Computed values

an isolated pair of neutral F and W atoms (lowest electronic state found, relative to the separate atoms) was studied in scalar-relativistic CCSD(T) (remark: not checked against measurements), where its interaction energy at a separation of 0.6 Å equals 521.7 eV and its interaction energy at a separation of 0.7 Å equals 287.6 eV. the reaction CH3CH(CH3)NC(CH3)(O)NC(CH3)CH3* → CH3CH(CH3)NC(CH3)O* + CH3C(CH3)N* on Co(0001) was studied in rev-vdW-DF2 (remark: this method missed its lab check), where its transition-state energy relative to the adsorbed reactant equals 0.13 eV. Al(CH2CHCH2)Cl2 on the Al/Ni-terminated (110) surface of NiAl was studied in detailed balance with unit sticking on optB88-vdW//rev-vdW-DF2 (remark: the same calculation in rev-vdW-DF2 missed its lab check on binding energies), where its log10 k_des (s⁻¹) at 200 °C equals -1.5, its log10 k_des (s⁻¹) at 300 °C equals 1.9 and its log10 k_des (s⁻¹) at 400 °C equals 4.3. a free-standing (001) film of 12 cation layers cut from polar orthorhombic (Pca21) ZrO2 (polar axis c, 1×2 cell, with 1 × (O²⁻ added on the positive face and O²⁻ taken off on the negative face) per 53 Å² cell) was studied in r²SCAN+rVV10 (remark: not checked against measurements), where its interlayer relaxation between cation layers 1 and 2 relative to the bulk (numbered from the positive polar surface) equals 1.2 %, its interlayer relaxation between cation layers 2 and 3 relative to the bulk (numbered from the positive polar surface) equals -1.2 %, its interlayer relaxation between cation layers 3 and 4 relative to the bulk (numbered from the positive polar surface) equals -1.2 %, its interlayer relaxation between cation layers 4 and 5 relative to the bulk (numbered from the positive polar surface) equals -0.2 %, its interlayer relaxation between cation layers 5 and 6 relative to the bulk (numbered from the positive polar surface) equals -0.2 % and its interlayer relaxation between cation layers 6 and 7 relative to the bulk (numbered from the positive polar surface) equals -0.1 %. Within r²SCAN+rVV10, perovskite BaTiO3 with 2 Sn for Ti in 8 formula units (one quasi-random cell, stress-free, space group Cm, pseudocubic axes a ≤ b ≤ c) (remark: not checked against measurements) is found to have an a of 4.019 Å, a cell length b of 4.019 Å, a unit cell parameter c of 4.076 Å, a Vf.u. of 65.85 Å3, a mean metal–anion–metal bridging angle between octahedra of 173.8 degrees and a largest absolute difference between a cell angle and 90° of 0.1 degrees. Within r²SCAN+rVV10, one Ne atom in organosilicate glass (SiCOH) with CH2 as a quarter of its bridges (modelled as Si32C16O48H32) (at one cell's bottleneck, in a ring of 9 Si, 3 C and 6 O atoms, centred 1 Å from the nearest atom of the undisturbed glass, closest contact Ne to H 2.08 Å, at the transition state) (remark: the glass is a bond-switching model) is found to have a largest harmonic wavenumber of the guest species with the host immobilized of 200 cm^-1 and a 2nd highest harmonic eigenfrequency of the guest with the glass immobilised of 150 cm^-1. NHNH* → 2 NH* on Ni(111) was studied in harmonic transition-state theory on RPBE//rev-vdW-DF2, where its log10 kf(200 °C) in s⁻¹ equals 7.8, its log10 kf(300 °C) in s⁻¹ equals 8.7, its log10 kf(400 °C) in s⁻¹ equals 9.4, its lg(k_rev/s⁻¹) at 300 °C, site-normalised, unit coverages equals -6.7 and its log₁₀ of the surface reaction probability per collision from the gas phase at 300 °C equals -0.8. Within HSE, the Cr_{Si} defect in diamond cubic silicon (charge -1, spin 3/2, about C3v symmetry, nucleus: Si with 4 Si at 2.36 Å, 5.95 Å from the atom with the most spin, mean of 6 alike) is found to have a Voronoi atomic spin population ρ of -0.015 electrons, a s-orbital spin population in the atom's PAW sphere of -0.001 electrons, a spin-up minus spin-down p occupation in the atom's PAW sphere of -0.006 electrons and a d-orbital spin population in the atom's PAW sphere of -0.001 electrons. Within LAK on r²SCAN geometries, an O atom (neighbours Ga at 1.84 Å (which has 3 O), Ga at 1.88 Å (4 O), In at 2.10 Å (5 O); 3.09 Å from the defect) at an O vacancy (charge +1; the missing O was bonded to 3 Ga; nearest metals Ga at 1.8 Å, Ga at 2.5 Å, Ga at 2.7 Å, In at 3.0 Å and Ga at 3.3 Å) in amorphous In-Ga-O with In:Ga = 1:1 (remark: not checked against measurements; a learned potential made the glass; it may ionize in a larger cell; this form is never the stable one in HSE06) is found to have a ¹⁷O Fermi contact term of -85.0 MHz, a ¹⁷O hyperfine principal value (smallest in magnitude) of -78.0 MHz, an intermediate-magnitude principal value of the ¹⁷O hyperfine tensor of -78.0 MHz and a ¹⁷O hyperfine coupling Azz (largest-magnitude principal value) of -99.0 MHz. The (V_{O} + Al_{Hf}) complex in monoclinic hafnium oxide (charge 0, spin 1/2, on the O site with 3 Hf at a mean 2.08 Å, about C1 symmetry, nucleus: O with 3 Hf at 2.06 to 2.10 Å, 2.1 Å from the atom with the most spin) was studied in r²SCAN on HSE06 geometries (remark: in a test radical the isotropic part was over 25% off the all-electron value), where its ¹⁷O Fermi contact term equals -10.4 MHz and its ¹⁷O axial hyperfine parameter b with A∥ = a + 2b equals -3.54 MHz. beta1-Cu3Al was studied in r²SCAN + spin-orbit coupling (remark: not checked against measurements; the lattice has imaginary phonons at 295 K in one or more functionals), where its Sharvin conductance per unit area through the (001) plane equals 1.03 ×10¹⁵ S/m², its Sharvin conductance per unit area through the (110) plane equals 1.02 ×10¹⁵ S/m², its Sharvin conductance per unit area through the (111) plane equals 1.08 ×10¹⁵ S/m² and its mean ballistic G/A, averaged over all planes equals 1.05 ×10¹⁵ S/m². Within ωB97M-V//ωB97X-D3(BJ), the gas-phase fragmentation [GaH3(C2H4)]⁺ (rearranged structure) → H⁺ + GaH2(C2H4) (remark: not checked against measurements) is found to have a 0 K dissociation energy of 8.48 eV. interstitial H in amorphous In-Ga oxide (In:Ga = 1:2) was studied in r²SCAN (remark: a learned potential made the glass; not checked against measurements), where its σ of the lowest one-hop proton barrier to another O over sites, charge +1 equals 0.33 eV. Within HSE, the Fe_{Ga} defect in beta-gallium oxide (C2/m, no. 12) (charge +1, spin 2, on the Ga site with 6 O at a mean 2.00 Å, about C1 symmetry, nucleus: O with 1 Fe at 1.84 Å and 2 Ga at 1.90 to 2.06 Å, 1.84 Å from the atom with the most spin) (remark: the ground state is unsure) is found to have a spin-up minus spin-down p occupation in the atom's PAW sphere of 0.020 electrons. near-interfacial V_O in an amorphous HfO2/In2O3 bilayer, both layers amorphous (1.6 Å into the amorphous In2O3 from interface 2, total charge +1, reaction: H in the O vacancy → the vacancy + H on a nearby anion) was studied in r²SCAN (remark: one path at one site in one model; may include a change elsewhere in the stack; the products have a lower arrangement; only H's modes are counted; not checked against measurements), where its zero-point energy of the transition state minus that of the reactant state, with hydrogen equals -0.038 eV, its ZPE correction to the forward barrier (D) equals -0.027 eV, its ZPVE correction to the reverse reaction barrier with H equals -0.180 eV, its zero-point shift of the backward barrier, ²H equals -0.127 eV, its ZPE correction to the reaction energy (H) equals 0.142 eV and its ΔZPE of reaction for D equals 0.100 eV. polar orthorhombic (Pca21) HfO2 with Al on 6.25% of the cation sites and Ta on 6.25% of the cation sites (stress-free, single Hf28Al2Ta2O64 special quasirandom structure, collective polarization reversal through the nonpolar tetragonal intermediate) was studied in HSE06 on r²SCAN+rVV10 geometries (remark: the tetragonal structure is distorted), where its computed band gap (at the transition state) equals 5.49 eV. hexagonal tungsten carbide was studied in RPBE (remark: not checked against measurements), where its (ħω_p,a)² equals 9.68 eV² and its (ħω_p,c)² equals 9.35 eV². Within LDA on r²SCAN geometries, the I2 stacking fault on (0001) in hafnium (P6_3/mmc, no. 194) (normal strain of −3% across the plane (negative = compressive), σ⊥ held at the resulting value and its work included) (remark: not checked against measurements) is found to have a planar fault energy of 364 mJ/m². dissociative electron attachment to gas-phase V(O)H3 yielding O⁻ and VH3 was studied in CCSD(T)//ωB97X-D3(BJ) (remark: not checked against measurements; some of this molecule's thresholds have a large triples correction), where its Eth (thermochemical, 0 K) equals 5.25 eV. the gas-phase fragmentation of Si(CF3)Cl⁺ to Cl⁺ and neutral Si(CF3) was studied in ωB97M-V//ωB97X-D3(BJ) (remark: not checked against measurements), where its 0 K dissociation energy equals 8.05 eV. The Pt_{Zn} defect in wurtzite zinc oxide (P6_3mc, no. 186) (charge q = +2, electron spin 1, symmetry ≈ C_3v) was studied in r²SCAN on HSE06 geometries (remark: the ground state is unsure), where its total spin population on the O atoms equals 0.91 electrons, its total spin population on the Pt atoms equals 1.00 electrons and its total spin population on the Zn atoms equals 0.08 electrons. A Cr atom (in C5CrO5; bonded to 5 C, and to 2 Cu of the surface) of reacted Cr(CO)6 (split into C5CrO5 (on Cu) and CO (on Cu)) on uncovered (111) face of copper (coverage = 1.14/nm2) was studied in RPBE ΔSCF on r²SCAN+rVV10 geometries (remark: its lab check passed, but had no case like this; its calibration, in a metal, may not carry over; other products may be lower; less sure for a transition metal in a compound), where its binding energy Eb of the chromium 2p3/2 level with respect to the Fermi energy after calibration to one experimental line equals 574.38 eV. Within r²SCAN+rVV10, the tetragonal (P42/nmc) phase of Hf0.5Zr0.5O2 doped with Sc on 12.5% of cation sites, with 3.12% of the O sites vacant for charge compensation (epitaxially strained to the (111) plane of the polar phase at +2% biaxial strain, in its own lowest-energy orientation, single Hf14Zr14Sc4O62 SQS) (remark: not checked against measurements; the tetragonal cell is distorted, and is tetragonal only on average) is found to have a shortest cell edge in the pseudocubic setting of 5.098 Å, an intermediate edge length of the pseudocubic cell of 5.110 Å and a largest pseudocubic lattice parameter of 5.177 Å. Within rev-vdW-DF2, Ni in place of one Ru atom 4.2 Å below the Ru(0001) surface is found to have a vertical offset of Ni above the highest atoms of the clean substrate of -4.22 Å, a Ni off-centering distance of 0.03 Å, a Ni–Ru nearest-neighbour distance of 2.64 Å, a QTAIM charge of Ni of 0.00 e and a greatest distance moved by a host atom of 0.03 Å.